When neutral interstitial copper (Cu(i)) in Y2Cu3InGa4 (P-4m2) (30-atom cell, from the pure elements) is calculated with HSE06 hybrid DFT (remark: doubtful: it includes the strain energy of another functional's geometry), the energy of formation is 1.50 eV.